Calculated properties

According to DFT-r2SCAN, BaCaSe2 (P4/mmm) has a transverse acoustic velocity vT in polycrystalline form of 2.490 km s⁻¹ and a Debye temperature from elastic wave velocities of 258.9 K.
At the DFT-PBEsol level, Be2Zn2TeSe3 (Pm) (+2% biaxial strain in the (100) plane) shows a lowest optical-branch frequency at the BZ center (negative for an imaginary mode) of 52.58 cm⁻¹, an average ε∞ of 7.119 and an isotropically averaged refractive index n(λ → ∞) of 2.668.
At the DFT-PBEsol level, GaSbO4 (P2/c) shows an average ε∞ of 4.777 and an isotropically averaged refractive index n(λ → ∞) of 2.186.
According to MACE-MPA-0 (machine-learned potential), TaNb3AsBi3 (Pmm2) (uniaxial [010] strain of -2.4%) has an E_strain of 2.083 meV/atom and a σ (uniaxial, tension positive) of -1.226 GPa.